DFT results

At the DFT-HSE06 level, S at the O position in tetragonal rutile SnO2 (neutral charge state) shows a distance from S to Sn (the nearest Sn) of 2.31 Å, a stretching force constant between S and Sn (the nearest Sn) of 13.6 eV/Å², a distance from S to Sn (the 2nd to 3rd nearest Sn) of 2.33 Å, a stretching force constant between S and Sn (the 2nd to 3rd nearest Sn) of 12.5 eV/Å², a distance from S to O (the nearest O) of 2.81 Å and a stretching force constant between S and O (the nearest O) of 4.2 eV/Å².